According to DFT (PBEsol), PtNiGeSi (space group P4mm) (remark: without LO-TO splitting) has an ω_max(Γ) of 397 cm⁻¹.
At the MACE-MPA-0 (machine-learned potential) level, Al3CuNi (space group P3m1, trigonal) (remark: without LO-TO splitting) shows an ω_max(Γ) of 363 cm⁻¹.
According to MACE-MPA-0 (machine-learned potential), AlInCu2O4 (space group P-3m1, trigonal) (remark: without LO-TO splitting) has an ω_max(Γ) of 710 cm⁻¹.
According to DFT (PBEsol), Al12Nb (space group Im-3, cubic) (remark: without LO-TO splitting) has an ω_max(Γ) of 334 cm⁻¹.
According to PET-OMAD-S (machine-learned potential), MoTiN2 (space group P-6m2, hexagonal) (remark: without LO-TO splitting) has an ω_max(Γ) of 649 cm⁻¹.
At the DFT (PBE) level, NaMo3S3 (space group P63/m) (remark: without LO-TO splitting) shows an ω_max(Γ) of 351 cm⁻¹.
At the SevenNet-l3i5 (machine-learned potential) level, Ni2Co4Rh (space group R3m, rhombohedral) (remark: without LO-TO splitting) shows an ω_max(Γ) of 350 cm⁻¹.
According to DFT (PBE), WGeSi (space group Cmcm) (remark: without LO-TO splitting) has an ω_max(Γ) of 371 cm⁻¹.
At the PET-OMat-S (machine-learned potential) level, NiZrSi2 (space group Pmn21, orthorhombic) (remark: without LO-TO splitting) shows an ω_max(Γ) of 404 cm⁻¹.
According to DFT (PBE), CuTi (space group P-6m2, hexagonal) (remark: without LO-TO splitting) has an ω_max(Γ) of 239 cm⁻¹.
At the PET-OMat-S (machine-learned potential) level, Mo2W2Ta (space group C2/m, monoclinic) (remark: without LO-TO splitting) shows an ω_max(Γ) of 229 cm⁻¹.
At the DFT-LDA level, InScO3 (space group R-3, rhombohedral) (remark: without LO-TO splitting) shows an ω_max(Γ) of 634 cm⁻¹.
According to PBE+D3(BJ), Hf2ZrS6 (space group C2/m) (remark: without LO-TO splitting) has an ω_max(Γ) of 336 cm⁻¹.
At the DFT (PBEsol) level, In2Cu3ScO6 (space group C2/m, monoclinic) (remark: without LO-TO splitting) shows an ω_max(Γ) of 665 cm⁻¹.
At the PET-MAD-S 1.6 (machine-learned potential) level, PtGe4 (space group P4/nbm, tetragonal) (remark: without LO-TO splitting) shows an ω_max(Γ) of 197 cm⁻¹.
According to SevenNet-l3i5 (machine-learned potential), WMoN2 (space group P3m1) (remark: without LO-TO splitting) has an ω_max(Γ) of 695 cm⁻¹.